PBEsol on rescaled r²SCAN geometries run on NiSi (Pnma), freestanding 1.67-nm-thick (001)-oriented thin film, 24 atomic layers, both faces Si-terminated and cut 0.59 Å above the next Ni layer, 300 K, current along [100] (remark: not checked against measurements; a slightly lower magnetic state may exist) finished: width-normalised ballistic conductance for a chemical potential shift of -0.2 eV = 9.62 G₀/nm, width-normalised ballistic conductance for a chemical potential shift of -0.1 eV = 10.6 G₀/nm, width-normalised ballistic conductance for a chemical potential shift of +0.1 eV = 10.3 G₀/nm, width-normalised ballistic conductance for a chemical potential shift of +0.2 eV = 12.0 G₀/nm
rev-vdW-DF2 run on the reaction acac* → CH3C(O)CHC(CH2)O* + H* on Rh(211), acac: acetylacetonate finished: stretched C-H bond length in the TS geometry (bond breaking) = 1.45 angstrom, ν_imag of the transition state (magnitude, slab frozen) = 862 cm^-1, q_ads(TS), net Bader charge = -0.61 e, ΔZPE‡ (forward) = -0.15 eV
CCSD(T)//PBE0-D3(BJ) run on gas-phase reaction Ge(OEt)4 → GeH(OEt)3 + MeCHO (remark: not checked against measurements) finished: reaction enthalpy at 298 K = 111.5 kJ/mol
HSE06+D3(BJ) run on O dangling bond on an O with a single Hf neighbor near the interface of amorphous HfO2 on single-layer WSe2, 1.3 Å into the amorphous HfO2 from interface 1 (remark: one site in one model) finished: total spin magnetic moment (q = +1) = 0.00 Bohr magnetons, O–Se bond length, the shortest bond of the O atom, in charge state +1 = 1.722 angstrom, intrinsic atomic orbital (IAO) partial charge of O in charge state +1 = -0.78 e
LC-ωPBE-D3(BJ)/SMD//B3LYP-D4 with no outer waters and a literature proton hydration energy run on the aqueous half-reaction [TiCl(H2O)5]³⁺ + e⁻ ⇌ [TiCl(H2O)5]²⁺ (remark: the same calculation in ωB97M-V/SMD missed its lab check; the method's mean absolute error on like measurements is 0.44 V) finished: standard potential E° vs. SHE = 2.23 V
optB88-vdW//PBE0-D3(BJ) run on gas-phase reaction MoCp(CO)2(NO) → MoCp(CO)2 + NO (remark: not checked against measurements; a ground state's spin is unsure) finished: reaction enthalpy at 298 K = 382.5 kJ/mol
r²SCAN+rVV10 run on one Na atom on free-standing monolayer 1H-MoS2 with Re in place of one Mo, at the transition state for passing through finished: absolute out-of-plane displacement from the sheet mid-plane = 0.00 angstrom, Bader charge of Na = 0.77 e, Hirshfeld magnetic moment of Na = 0.03 Bohr magnetons, spin moment of the whole cell (N↑ − N↓) = 0 Bohr magnetons, r_min(Na–Re) = 2.36 angstrom, r_min(Na–S) = 2.36 angstrom
r²SCAN run on a-InGaO (In:Ga = 1:1), Ga atom (bonded to 6 O; 3.94 Å from the defect) at an O vacancy holding one H (charge +1; as H on metal; the missing O was bonded to 3 In and 1 Ga; nearest metals Ga at 1.9 Å, In at 2.2 Å, In at 2.5 Å, In at 2.8 Å and In at 3.2 Å) (remark: not checked against measurements; a learned potential made the glass; without the cell's charged background, about 0.2 eV higher per unit of positive charge; with the core hole its sign may differ) finished: initial-state Ga 1s core-level shift (CLS) from the mean Ga binding energy in the defect-free film = 0.26 eV, ΔEB(Ga 1s, initial state) with respect to the same site in the defect-free cell = -0.02 eV
PBE0-D3(BJ)/SMD//B3LYP-D4 with no outer waters run on aqueous conversion of [CeCl(OH)(H2O)6]²⁺ (dodecahedral, singlet) to [CeCl(OH)(H2O)5]²⁺ (capped trigonal prismatic, singlet), balanced by liquid water (remark: not checked against measurements) finished: standard-state Gibbs free energy change (25 °C) = 1.5 kJ/mol
r²SCAN run on non-crystalline In–Ga–Zn oxide with [In]:[Ga]:[Zn] = 1:3:2, O atom (bonded to 1 In, 1 Ga and 1 Zn; 3.51 Å from the defect) at interstitial H (charge -1; as H on metal; nearest metals Ga at 1.5 Å, Zn at 2.5 Å, In at 2.5 Å, Ga at 3.0 Å and Zn at 3.4 Å) (remark: not checked against measurements; a learned potential made the glass; usually not the lowest form at this charge; without the cell's charged background, about 0.2 eV higher per unit of positive charge; with the core hole its sign may differ) finished: initial-state O 1s core-level shift (CLS) from the mean O binding energy in the defect-free film = -0.98 eV, ΔEB(O 1s, initial state) with respect to the same site in the defect-free cell = -0.19 eV
r²SCAN+rVV10//rev-vdW-DF2 run on reaction Al(C2H5)2(Cp)* → Al(C2H5)(Cp)* + C2H5* on Al-terminated Al3Ti(110) (remark: this method puts whole depositions too far uphill) finished: reaction energy with each species adsorbed separately = -0.36 eV
B3LYP-D4/C-PCM with no outer waters run on [Al(C6H16NO3)(OH)(H2O)4]3+ in water, octahedral, singlet, ligand bound by 1 alcohol OH, protonated at alcohol O ×2, amine N and coordinated alcohol O; ligand, in any protonation state: triethanolamine finished: bond length from Al to the ligand's alcohol OH = 1.988 Å, Al–OOH distance = 1.788 angstrom, d_min(Al–OH2) = 1.900 angstrom, Al–H2O bond length (max) = 1.952 angstrom